DFT results

interstitial H in amorphous In-W-Zn oxide (In:W:Zn = 3:1:2), 155-atom sample no. 3
functional: HSE06 (relaxed in HSE06)
remark: a learned potential made the glass; the activation energy is too high, to judge by measurements on In-Ga-Zn oxides
long-range Em from the lowest-energy site in the +1 charge state: 1.32 eV

interstitial H in non-crystalline In-Sn oxide of metal ratio In:Sn = 9:1, 153-atom cell, configuration 3
functional: HSE06 (relaxed in HSE06)
remark: a learned potential made the glass; the activation energy is too high, to judge by measurements on In-Ga-Zn oxides
long-range Em from the lowest-energy site in the +1 charge state: 1.26 eV